Computed values

| Crystal | Symmetry | Functional | Remark | Formation energy per atom [eV atom⁻¹] |
|---|---|---|---|---|
| Y₂InGaAl₂N₆ | P1 | DFT (LDA) | doubtful: it includes the strain energy of another functional's geometry | -1.26 |
| Ca₂CrMoO₈ | I4̄m2 | DFT-PBE | doubtful | -2.49 |